## Sn$_{3}$CdSe$_{4}$(10$\bar{1}$0) slab in R$\bar{3}$m, no. 166, 6.0 Å thin film
HSE06 results
calculated energy band gap: 0.33 eV

## ZnHgCdS$_{3}$ in P2$_{1}$, no. 4
HISS results
calculated energy band gap: 2.31 eV

## Sc4Si3GeO14 in P1
r2SCAN results
calculated energy band gap: 5.14 eV

## GdO$_{2}$(010) slab in C2/m, no. 12, 5.8 Å thin film
PBEsol results
calculated energy band gap: 1.80 eV

## Pt3Cu in P4/mmm
r2SCAN results
calculated energy band gap: 0.00 eV

## Sb$_{2}$OS$_{2}$(110) slab in Cmc2$_{1}$, no. 36, 14.8 Å thin film
HSEsol results
calculated energy band gap: 2.21 eV

## CaAs2 in P21/m, (010) surface, 5.7 Å film
WC results
calculated energy band gap: 0.00 eV

## HgAgRbSe$_{2}$(010) slab in C2/m, no. 12, 4.4 Å thin film
PBEsol results
calculated energy band gap: 2.07 eV

## MnBaP$_{2}$Se$_{8}$(10$\bar{1}$0) slab in P$\bar{3}$, no. 147, 5.3 Å thin film
PBEsol+DMFT results
calculated energy band gap: 0.00 eV

## Ca3Ga2Ge2 in Immm, (010) surface, 11.1 Å film
HSEsol results
calculated energy band gap: 0.00 eV

## InRuZr, (010)-oriented slab, ~12 Å thick ({001} of the parent tetragonal lattice), outermost In replaced by Ga
PBEsol results
calculated energy band gap: 0.00 eV

## Sc2IrAg in Fm-3m, (110) surface, 9.3 Å film
TASK results
calculated energy band gap: 0.00 eV

## ordered CuInSe$_{0.25}$S$_{1.75}$ in Imm2, no. 44
HSE06 results
calculated energy band gap: 1.12 eV

## InGaAl2Se6 in Cm
MN12-SX results
calculated energy band gap: 1.62 eV

## Bi$_{2}$Ag$_{2}$Sr(100) slab in P4/nmm, no. 129, 9.5 Å thin film
PBEsol results
calculated energy band gap: 0.00 eV

## Ti$_{2}$C, (100)-oriented slab, around 10 angstroms thick, outermost titanium swapped out for chromium
PBEsol results
calculated energy band gap: 0.00 eV

## Sr$_{2}$CN$_{2}$F$_{2}$(11$\bar{2}$0) slab in P$\bar{3}$m1, no. 164, 4.0 Å thin film
HISS results
calculated energy band gap: 4.57 eV

## PtLuP(11$\bar{2}$0) slab in P$\bar{6}$m2, no. 187, 6.1 Å thin film
HSE06 results
calculated energy band gap: 0.00 eV

## Bi$_{4}$Sb$_{2}$SeTe$_{8}$ in Cm, no. 8, isolated sheet, 2-layer
sX-LDA results
calculated energy band gap: 0.74 eV

## Zn$_{6}$S$_{5}$Se(100) slab in C2, no. 5, 17.2 Å thin film
HSE12 results
calculated energy band gap: 3.57 eV

## CdV$_{2}$Br$_{6}$ in C2/m, no. 12
HSE12 results
remark: not the ground state
calculated energy band gap: 3.79 eV

## Nb$_{2}$Zr$_{3}$N$_{5}$ in C2/m, no. 12
HISS results
calculated energy band gap: 0.00 eV

## ordered Mg$_{0.4}$Cd$_{0.5}$Hg$_{0.1}$Te in C222, no. 21
HISS results
calculated energy band gap: 2.25 eV

## Al$_{3}$CuNi in R3m, no. 160
HISS results
calculated energy band gap: 0.00 eV